Calculations on Ti(N(CH3)2)2(C2H4)Cl adsorbed on Al-terminated Al3Ti(110) with rev-vdW-DF2 yield a nearest-neighbour Ti_ads–Al_surf distance of 2.74 angstrom, a shortest Ti_ads–Ti_surf distance of 3.02 angstrom, a nearest-neighbour C_ads–Al_surf distance of 2.32 angstrom, a nearest-neighbour N_ads–Al_surf distance of 1.95 angstrom, a nearest-neighbour Cl_ads–Al_surf distance of 2.43 angstrom and a maximum Ti–C bond distance in the adsorbate of 2.33 angstrom.
With LAK, we obtain for RuAl6 (space group Cmcm) (r2SCAN structure, axes b < a < c) a ρλ along the a axis at constant λ of 69.4 ×10⁻¹⁶ Ω m², a ρ₀λ product along b (constant mean free path approximation) of 17.0 ×10⁻¹⁶ Ω m², a product of bulk resistivity and electron mean free path for current along c, with constant mean free path of 21.9 ×10⁻¹⁶ Ω m² and a ρ×λ figure of merit (constant mean free path, from the isotropic average of the conductivity tensor) of 25.3 ×10⁻¹⁶ Ω m².
With r2SCAN, we obtain for Se at the O position (Se_{O}) in m-HfO2 (in its lowest form at each charge) (remark: not checked against measurements) a relaxation volume ΔV_rel of the +2 charge state, Fermi energy at the valence band edge of 9.3 Å³, a relaxation volume in charge state +2 with the Fermi level at the conduction band minimum of 11.0 Å³, a gradient of formation energy against tensile biaxial strain, (001) plane, charge +2, p-type limit (EF at VBM) of -254 meV/% and a slope of defect formation energy vs. tensile strain, uniaxial stress along [100], charge +2, Fermi level at the valence band edge of -37 meV/%.
With ωB97M-V/SMD//B3LYP-D4, we obtain for the fourth transition state in the aqueous cleavage of the Si-N bond of Si(NH2)3-NHSiH3 (a cluster model of silicon nitride) by HF2⁻ with NH4⁺ (3 further explicit waters, etchant at 1 mol/L, its parts already together, associative path; at this point: Si-N breaks) a Wiberg bond index of the Si–N bond to the leaving group of 0.10, a net atomic charge of the silicon centre from intrinsic atomic orbitals of 1.84 e and an IAO-derived partial atomic charge on the N being displaced of -1.02 e.
With r2SCAN+rVV10, we obtain for the Ti adatom on freestanding monolayer 2H-MoS2 under 4% biaxial tensile strain (remark: such values missed their lab check) a (2+/+) charge transition level above the VBM of -0.29 eV, a (2+/+) charge transition level below the CBM of 1.17 eV, a defect level ε(+2/+1) with respect to the vacuum level of -6.19 eV, a (+/0) charge transition level above the VBM of 0.19 eV, a (+/0) charge transition level below the CBM of 0.69 eV and a defect level ε(+1/0) with respect to the vacuum level of -5.71 eV.
With r2SCAN with HSE06 band edges, we obtain for Ru at the Li position (Ru_{Li}) in ferroelectric LiTaO3 (space group R3c) (remark: less sure for a partly filled d or f shell; an unsure finite-size correction; the host's gap is unsure) a (4+/3+) charge transition level above the VBM of 2.08 eV and a (4+/3+) charge transition level below the CBM of 3.36 eV.
Calculations on He interstitial at the (0001) I2 stacking fault in Os (space group P63/mmc) with RPBE on r2SCAN geometries (remark: not checked against measurements) yield a segregation energy at the lowest-energy site in the fault (negative = bound) of -0.543 eV.
Calculations on tetragonal P42/nmc Hf0.5Zr0.5O2 with Ga and Ta substituting 12.5% and 12.5% of the cations, respectively (stress-free, one quasi-random Hf12Zr12Ga4Ta4O64 cell) with r2SCAN+rVV10 yield a mean Bader charge on Ga atoms of 2.01 e, a mean Bader charge on Hf atoms of 2.73 e, a mean Bader charge on Zr atoms of 2.69 e, a mean Bader charge on Ta atoms of 3.03 e and a mean Bader charge on O atoms of -1.33 e.
With r2SCAN, we obtain for polar orthorhombic (Pca21) ZrO2 with Ba on 3.12% of the cation sites and compensating vacancies on 1.56% of the O sites ((111) film at +2% biaxial strain, one quasi-random Zr31BaO63 cell) (remark: not checked against measurements) a cell length a of 5.356 angstrom, a cell length b of 5.117 angstrom and a lattice constant c of 5.155 angstrom.
Calculations on an interstitial O2 molecule in amorphous In-Ga oxide (In:Ga = 1:5) (at a site beside a void where it rests at charge 0 as a triplet O2 molecule, with O bonded to no metal, and O bonded to no metal, Fermi level at the conduction band minimum, against O2 gas) with DD-PBE0 (remark: a learned potential made the glass; not checked against measurements, and a related check on crystals missed; without dispersion; one site in one model; includes a lasting rearrangement of the glass) yield a charged-state formation energy (q = -1) of -0.24 eV and a charged-state formation energy (q = -2) of -1.28 eV.
Calculations on the gas-phase reaction ZrBr(NMe2)3 → Zr(NMe2)3 + Br with a collision-limit estimate on CCSD(T)//PBE0-D3(BJ) (remark: not checked against measurements) yield a log₁₀ of the upper-bound high-pressure-limit rate coefficient in s⁻¹ at 200 °C of -34.3, a log₁₀ of the upper-bound high-pressure-limit rate coefficient in s⁻¹ at 300 °C of -25.4 and a log₁₀ of the upper-bound high-pressure-limit rate coefficient in s⁻¹ at 400 °C of -19.1.
Calculations on the gas-phase ion-pair formation e⁻ + As(vinyl) → As⁻ + C2H3⁺ + e⁻ with r2SCAN-D4//ωB97X-D3(BJ) (remark: not checked against measurements) yield a thermochemical threshold at 0 K of 10.76 eV.